[r2SCAN+rVV10] CdPbAsP [Cc] (remark: doubtful: it includes the strain energy of another functional's geometry): formation energy = 0.01 eV/atom
[DFT (PBEsol)] Pb4SnSTe4 [Cm]: formation energy = -0.38 eV/atom
[r2SCAN meta-GGA] Ru3RhCo3 [R3m] (remark: doubtful): formation energy = 0.16 eV/atom
[rev-vdW-DF2] SiSbSe3 [R-3]: formation energy = -0.33 eV/atom
[DFT-LDA] Cs2NaTiCl6 [Fm-3m] (remark: doubtful: it includes the strain energy of another functional's geometry): formation energy = -2.22 eV/atom
[DFT (PBEsol)] ordered LaSe0.5S1.5 [Pc]: formation energy = -1.91 eV/atom
[rev-vdW-DF2] TiHfPt2Se8 [P2/m]: formation energy = -0.72 eV/atom
[optB88-vdW] Ba8AgAs5 [I-4] (remark: doubtful: it includes the strain energy of another functional's geometry): formation energy = -1.13 eV/atom
[r2SCAN+D3(BJ)-ATM] vacancy-ordered double perovskite rubidium hexachlorostannate(IV): formation energy = -1.82 eV/atom; vs experiment: formation enthalpy -1529 kJ/mol (single crystal, 298 K)
[r2SCAN meta-GGA] Mo2As3 [C2/m]: formation energy = -0.31 eV/atom
[r2SCAN meta-GGA] Nb3MoAl2C2 [P3m1]: formation energy = -0.52 eV/atom
[r2SCAN meta-GGA] B2 LuCd: formation energy = -0.33 eV/atom
[r2SCAN+rVV10] RbSbS2 [P-1]: formation energy = -0.91 eV/atom
[DFT (PBEsol)] magnesium tetraphosphide (MgP4) [P21/c]: formation energy = -0.32 eV/atom
[vdW-DF-C09] HgTl4S2 [P-1] (remark: doubtful: it includes the strain energy of another functional's geometry): formation energy = -0.26 eV/atom
[DFT (PBEsol)] In6PSb5 [C2]: formation energy = -0.08 eV/atom
[HSE06 hybrid DFT] Na3AuCo4O8 [Imm2]: formation energy = -1.33 eV/atom
[PET-MAD-S 1.6 (machine-learned potential)] Ir3RhAl12 [Imm2]: formation energy = -0.74 eV/atom
[PET-MAD-S 1.6 (machine-learned potential)] Ta4Nb2Mo [Cmmm]: formation energy = 0.06 eV/atom
[rev-vdW-DF2] In5Te2SeS2 [R-3m] (remark: doubtful: it includes the strain energy of another functional's geometry): formation energy = -0.43 eV/atom
[LAK] Rb2WClBr5 [I4mm] (remark: doubtful: it includes the strain energy of another functional's geometry): formation energy = -1.38 eV/atom
[r2SCAN meta-GGA] SrSc4Ni5 [P4/mmm]: formation energy = -0.33 eV/atom
[SCAN] caesium hydride (CsH) [P63/mmc] (remark: doubtful: it includes the strain energy of another functional's geometry): formation energy = -0.27 eV/atom; vs experiment: CsH (Fm-3m): formation enthalpy -13 kcal/mol, or -0.282 eV/atom
[HSE06 hybrid DFT] CoNi2 [C2/c] (remark: doubtful: it includes the strain energy of another functional's geometry): formation energy = -0.11 eV/atom